* La2IrSn4 (Amm2), +3% biaxial strain in the (010) plane: SevenNet-0 (machine-learned potential) energy relative to the unstrained cell 11.40 meV/atom, mean in-plane stress, positive in tension 2.066 GPa
* CdIn2O4 (Imma), +0.75% equibiaxial strain in (001): MACE-MPA-0 (machine-learned potential) energy relative to the unstrained cell 0.669 meV/atom, mean in-plane stress, positive in tension 0.985 GPa
* WMoSeSTe2 (P3m1), +3% biaxial strain in the (0001) plane: rev-vdW-DF2 energy relative to the unstrained cell 22.11 meV/atom, mean in-plane stress, positive in tension 5.173 GPa
* beta-Ge3N4 (P63/m), uniaxial strain ε = -0.75% along [1-100]: PET-OMat-S+D3(BJ) (machine-learned potential) energy relative to the unstrained cell 0.450 meV/atom, uniaxial stress, positive in tension -1.552 GPa
* hexagonal Mg2Ni (P6222), +1.2% biaxial strain in the (11-20) plane: EAM (force field) (remark: doubtful: it relaxed to a cell whose proportions differ from the given one's by over 8%) energy relative to the unstrained cell 1.245 meV/atom, mean in-plane stress, positive in tension 0.839 GPa
* Fe3Co2Ni (Cmmm), +3% axial strain along [100] at fixed cross-section: GGA-PBEsol (remark: doubtful) energy relative to the unstrained cell 8.888 meV/atom
* Sn6SiO8 (P63mc), -0.8% equibiaxial strain in (0001): GGA-PBEsol energy relative to the unstrained cell 0.828 meV/atom, mean in-plane stress, positive in tension -0.716 GPa
* Ru2IrCo (P3m1), +1% biaxial strain in the (0001) plane: MACE-MPA-0 (machine-learned potential) energy relative to the unstrained cell 5.602 meV/atom, mean in-plane stress, positive in tension 6.523 GPa
* Y2Sc5GaN8 (P4/mmm), -1% equibiaxial strain in (001): SevenNet-l3i5 (machine-learned potential) energy relative to the unstrained cell 2.865 meV/atom, mean in-plane stress, positive in tension -3.852 GPa
* GeSi2 (I-4m2), under biaxial strain of +1% in the (001) plane, other dimensions fixed: DFT-LDA energy relative to the unstrained cell 2.521 meV/atom, mean in-plane stress, positive in tension 1.979 GPa
* BaSrZr2O6 (P4/mmm), +1.2% equibiaxial strain in (001): PET-OMat-S+D3(BJ) (machine-learned potential) energy relative to the unstrained cell 4.418 meV/atom, mean in-plane stress, positive in tension 3.943 GPa
* nevskite (BiSe), -0.5% equibiaxial strain in (0001): PBE+D3(BJ) energy relative to the unstrained cell 0.368 meV/atom, mean in-plane stress, positive in tension -0.394 GPa